crystal, symmetry, method, harmonic average of the effective mass of holes over crystal directions [m0]
Cd5BeTe6, No. 146, GLLB-SC, 0.289